Computed values

Within revPBE, CuAu-I ordered InGaAs2 in P-4m2 (+1.5% biaxial strain in the (001) plane) is found to have an energy relative to the unstrained cell of 2.828 meV/atom and a mean in-plane stress, positive in tension of 1.146 GPa.

the indium gallium zirconium selenide In<sub>7</sub>GaZrSe<sub>7</sub> in P3m1 was studied in vdW-DF-C09, where its density of states within about 0.4 eV of the Fermi level equals 0.370 states/eV per atom.

MgV<sub>2</sub>O<sub>6</sub> (magnesium metavanadate) in C2/m was studied in DFT-PBEsol, where its hole mass (harmonic mean over directions) equals 3.413 m_e.

Within DFT-PBE, Si6C5Ge in Cm (+1% biaxial strain in the (001) plane) is found to have a lattice constant a of 17.20 Å, a lattice constant b of 3.196 Å, a lattice constant c of 5.294 Å, a density of 3.437 g/cm³, a mean distance to the nearest neighbour of 1.944 Å and a shortest distance from C to its first shell of neighbours of 1.869 Å.

the lutetium nickel phosphide Lu<sub>2</sub>Ni<sub>12</sub>P<sub>7</sub> in P-6 (under biaxial strain of +4.5% in the (0001) plane) was studied in DFT-PBEsol, where its strain normal to the (0001) plane equals -4.893 %.

La<sub>2</sub>Pt<sub>3</sub>Pd<sub>3</sub> intermetallic in P-4m2 (under biaxial strain of +1% in the (100) plane) was studied in DFT (LDA) (remark: doubtful), where its density of states within about 0.2 eV of the Fermi level equals 0.481 states/eV per atom.

C2 Ge1 Si1 in R3m was studied in DFT-PBEsol, where its density equals 4.667 g/cm³, its mean distance to the nearest neighbour equals 1.904 Å, its lattice constant a equals 3.154 Å, its lattice constant c equals 15.46 Å and its mean distance from the Ge site to its 4 nearest neighbours equals 1.957 Å.

Within SCAN, the sodium gold oxide Na<sub>3</sub>AuO in Pm-3m is found to have a shear modulus (Hill average) of 23.50 GPa, a Young's modulus (Hill average) of 58.21 GPa, an elastic constant C11 of 75.73 GPa, an elastic constant C12 of 17.86 GPa and an elastic constant C44 of 20.43 GPa.

the indium gallium nitride InGa<sub>2</sub>N<sub>3</sub> in P3m1 (under biaxial strain of +1% in the (0001) plane) was studied in DFT-PBEsol, where its electron effective mass equals 0.08 m_e.

Within DFT-r2SCAN, an isolated sheet of Al1 Ga1 In4 Se3 Te3 (remark: doubtful) is found to have an electron affinity of 3.8 eV.

Within DFT-PBE, defect chalcopyrite zinc gallium telluride is found to have a volume of 31 Å³/atom.

Within DFT-PBEsol, AgPb in Pm-3m (remark: without LO-TO splitting) is found to have a highest zone-center phonon of 82 cm-1.

Within MACE-MPA-0 (machine-learned potential), the magnesium palladium arsenide Mg<sub>3</sub>Pd<sub>3</sub>As<sub>4</sub> in P-43m (uniaxially strained by -0.8% along [111]) is found to have a volume of 22 Å³/atom.

Experimentally, WO3 (α) has a formation enthalpy of -842.9 kJ/mol (298 K). Within DFT-r2SCAN, hexagonal tungstia in P6/mmm is found to have a formation energy of -2.3 eV/atom.

Within PBE+D3(BJ), WMoS2Se2 in P3m1 (at 0.5 GPa) is found to have a volume of 18 Å³/atom.

Cu2 In2 S3 Se1 in C2 (uniaxially strained by +1% along [010]) was studied in PET-OMAD-S+D3(BJ) (machine-learned potential), where its lowest optical phonon at the zone centre (negative if imaginary) equals 57.51 cm⁻¹.